Computed values

Task: estimate the r²SCAN result for neutral Nb_Au in Au2Nb2Rh in Immm (35-atom simulation cell).
Answer: DOS near EF (about ±0.4 eV) 0.684 states/eV per atom

Q: What does r2SCAN+rVV10 give for As_S in KRbS in Pnma (1-in-8 replacement)?
A: The cell spin magnetic moment is 1 μ_B and the max. atomic spin moment ms is 0.656 μ_B.